Calculated properties

Within HSE06 on r2SCAN geometries, a Ga atom (bonded to 6 O; 4.00 Å from the defect) at an O vacancy (charge 0; the missing O was bonded to 3 Ga; nearest metals Ga at 1.4 Å, Ga at 1.5 Å, Ga at 2.3 Å, Ga at 3.2 Å and Ga at 3.6 Å) in am-Ga2O3 (remark: such values missed their lab check; a learned potential made the glass) is found to have a NQCC C_Q for Ga-71 of -18.7 MHz. Within r2SCAN, a Ga atom (bonded to 4 O; 3.47 Å from the defect) at an O vacancy holding one H (charge -1; as H on metal; the missing O was bonded to 1 In and 3 Zn; nearest metals In at 1.6 Å, In at 1.8 Å, Zn at 2.0 Å, Zn at 3.6 Å and In at 3.9 Å) in amorphous InGaZnO4 (cooled at 270 K/ps) (remark: such values missed their lab check; a learned potential made the glass; metals trap two of the electrons, and in HSE06 such forms are almost never as stable as charge +1; includes a lasting rearrangement of the glass) is found to have a NQCC C_Q for Ga-71 of -10.8 MHz and a quadrupolar asymmetry parameter η_Q of 0.74.